Relaxed structures from a DFT study of these cases:
- solid In(C13H25N2)(C4H9)2 (C13H25N2 has SMILES CC(=CC(C)=NC(C)(C)C)[N-]C(C)(C)C, C4H9 has SMILES [CH2-]C(C)C); molecular crystal, hypothetical packing copied from the Al analogue
- gaseous In(C13H25N2)(C4H9)2 (C13H25N2 has SMILES CC(=CC(C)=NC(C)(C)C)[N-]C(C)(C)C, C4H9 has SMILES [CH2-]C(C)C); hypothetical packing copied from the Al analogue

They can include metastable forms, forms that only their symmetry keeps from distorting, and reference structures, such as a clean host or a free molecule. Many lattices were held, and may come from another functional.

The crystal (In(C13H25N2)(C4H9)2), relaxed in rev-vdW-DF2 with the lattice free:
{"group": "P2_1/c", "cell": {"a": 9.865, "b": 25.104, "c": 9.213, "beta": 102.88}, "sites": [["C", "4e", 0.0009, 0.6846, 0.9575], ["C", "4e", 0.0339, 0.6502, 0.8324], ["C", "4e", 0.0566, 0.6435, 0.3664], ["C", "4e", 0.0712, 0.0614, 0.2218], ["C", "4e", 0.0763, 0.5842, 0.3346], ["C", "4e", 0.107, 0.2272, 0.6088], ["C", "4e", 0.1205, 0.0174, 0.6803], ["C", "4e", 0.1319, 0.71, 0.0548], ["C", "4e", 0.1506, 0.559, 0.4836], ["C", "4e", 0.1833, 0.5359, 0.1507], ["C", "4e", 0.2602, 0.5318, 0.0379], ["C", "4e", 0.3083, 0.1367, 0.9702], ["C", "4e", 0.346, 0.5656, 0.9729], ["C", "4e", 0.3832, 0.1185, 0.5548], ["C", "4e", 0.3933, 0.5383, 0.8449], ["C", "4e", 0.4074, 0.671, 0.8006], ["C", "4e", 0.4305, 0.1204, 0.0967], ["C", "4e", 0.4505, 0.661, 0.3866], ["C", "4e", 0.4724, 0.1966, 0.4445], ["C", "4e", 0.4762, 0.0636, 0.0704], ["C", "4e", 0.4817, 0.6483, 0.9531], ["H", "4e", 0.002, 0.6644, 0.2652], ["H", "4e", 0.0063, 0.1475, 0.0494], ["H", "4e", 0.0125, 0.0215, 0.6156], ["H", "4e", 0.0472, 0.1581, 0.4716], ["H", "4e", 0.0618, 0.1327, 0.7357], ["H", "4e", 0.0647, 0.2461, 0.1829], ["H", "4e", 0.0754, 0.0178, 0.2216], ["H", "4e", 0.0823, 0.6746, 0.7577], ["H", "4e", 0.0888, 0.5657, 0.5682], ["H", "4e", 0.1026, 0.7384, 0.1343], ["H", "4e", 0.1058, 0.6174, 0.8758], ["H", "4e", 0.114, 0.0755, 0.3361], ["H", "4e", 0.1192, 0.0234, 0.7978], ["H", "4e", 0.1349, 0.2482, 0.0207], ["H", "4e", 0.1395, 0.0759, 0.1506], ["H", "4e", 0.1564, 0.6638, 0.4115], ["H", "4e", 0.1681, 0.516, 0.4766], ["H", "4e", 0.1808, 0.0501, 0.6467], ["H", "4e", 0.1863, 0.7337, 0.9837], ["H", "4e", 0.2031, 0.2093, 0.6758], ["H", "4e", 0.2217, 0.1078, 0.9561], ["H", "4e", 0.2518, 0.0079, 0.4884], ["H", "4e", 0.2525, 0.5782, 0.523], ["H", "4e", 0.2674, 0.1763, 0.9903], ["H", "4e", 0.3016, 0.1475, 0.5628], ["H", "4e", 0.3181, 0.5073, 0.7965], ["H", "4e", 0.3227, 0.6979, 0.8139], ["H", "4e", 0.3416, 0.1386, 0.8636], ["H", "4e", 0.3471, 0.0952, 0.4521], ["H", "4e", 0.3617, 0.64, 0.7203], ["H", "4e", 0.3888, 0.0354, 0.0601], ["H", "4e", 0.392, 0.1196, 0.201], ["H", "4e", 0.3945, 0.0915, 0.6503], ["H", "4e", 0.4028, 0.5658, 0.7556], ["H", "4e", 0.4041, 0.6588, 0.4851], ["H", "4e", 0.4046, 0.2222, 0.4947], ["H", "4e", 0.4132, 0.1844, 0.3338], ["H", "4e", 0.4386, 0.7214, 0.0682], ["H", "4e", 0.4389, 0.5496, 0.3387], ["H", "4e", 0.4815, 0.6942, 0.752], ["H", "4e", 0.4872, 0.5613, 0.5344], ["H", "4e", 0.4921, 0.7018, 0.3855], ["H", "4e", 0.495, 0.5187, 0.883], ["In", "4e", 0.283, 0.6533, 0.1846], ["N", "4e", 0.1631, 0.5806, 0.2207], ["N", "4e", 0.3852, 0.6147, 0.0187]]}

A free molecule (21 C, 43 H, 1 In and 2 N atoms), relaxed in rev-vdW-DF2:
67
pbc="F F F"
H 2.904 0.849 -1.634
H 0.669 3.01 -2.968
H 1.105 1.519 -3.821
H 2.307 2.355 -2.821
H 3.923 -1.667 0.384
H 4.171 0.024 0.852
H 4.231 -0.443 -0.858
H -2.341 -3.591 -3.458
H -3.548 -3.213 -2.199
H -2.232 -4.359 -1.853
H 0.024 -2.74 -3.255
H 0.213 -3.461 -1.639
H 0.529 -1.724 -1.882
H -0.037 3.513 1.54
H 1.016 2.176 1.012
H 1.48 3.18 2.409
H -1.283 3.331 3.83
H 0.279 2.988 4.618
H -1.088 1.857 4.808
H -1.562 3.395 -0.371
H -2.375 3.851 -1.893
H -0.598 3.826 -1.797
H -0.992 2.304 -3.984
H -2.7 1.93 -3.729
H -1.498 0.618 -3.701
H -3.001 0.199 -1.577
H -3.719 1.821 -1.69
H -2.892 1.342 -0.201
H 2.783 -3.187 0.568
H 1.048 -3.546 0.66
H 2.113 -3.928 2.04
H 0.069 -1.056 3.227
H 0.53 -2.754 3.484
H -0.512 -2.338 2.116
H 2.59 -0.299 3.087
H 3.735 -1.501 2.44
H 2.647 -1.946 3.76
H -1.881 -1.365 -2.435
H 0.583 0.985 3.166
H -1.504 -2.901 0.201
H -2.918 -1.91 -0.174
H -2.013 1.873 1.778
H -1.901 0.5 2.885
C 1.985 0.58 -1.117
C 0.856 1.223 -1.69
C 2.232 -0.32 -0.047
N -0.406 1.083 -1.289
N 1.313 -0.817 0.779
C 1.247 2.085 -2.886
C 3.718 -0.633 0.093
C -2.481 -3.421 -2.377
C -0.126 -2.559 -2.178
C 0.627 2.705 1.896
C -0.577 2.527 4.098
C -1.512 3.314 -1.467
C -1.678 1.667 -3.416
C -2.862 1.253 -1.297
C 1.915 -3.196 1.24
C 0.343 -1.99 2.715
C 2.721 -1.362 2.829
C -1.598 -2.273 -1.868
C -0.131 1.768 2.84
C -1.559 1.83 -1.884
C 1.61 -1.815 1.855
C -1.836 -2.017 -0.373
C -1.325 1.092 2.152
In -0.826 -0.242 0.465
